Simulation summary

We ran rev-vdW-DF2 on substitutional N on the S site in freestanding 2H-WS2 monolayer and found that its stable charge state at midgap Fermi level is -1 e.
When Na_ad on free-standing ML h-BN is calculated with r2SCAN+rVV10 (remark: a further charge may be stable), the stable charge state at midgap Fermi level is 0.00 e.
We ran rev-vdW-DF2 on Co on W's site beside a vacancy of Se in free-standing monolayer 2H-WSe2 and found that its stable charge state at midgap Fermi level is 0.00 e.
When Cr_Mo+V_Se defect complex in free-standing 2H-MoSe2 single layer is calculated with r2SCAN+rVV10, the stable charge state at midgap Fermi level is 0.00 e.
We ran dielectric-dependent range-separated hybrid r2SCAN on W on Mo's site beside O on S's site in free-standing monolayer 2H-MoS2 and found that its stable charge state at midgap Fermi level is 0.00 e and its only stable defect charge is 0.00 e.
We ran HSE06 on Cr on Mo's site in free-standing monolayer 2H-MoTe2 and found that its stable charge state at midgap Fermi level is 0.00 e, its largest stable q (signed) is 0.00 e and its most negative thermodynamically stable charge is -1 e.
When Cd on Ga's site in free-standing monolayer GaSe is calculated with HSE06, the stable charge state at midgap Fermi level is -1 e, the largest stable q (signed) is 1 e and the most negative thermodynamically stable charge is -1 e.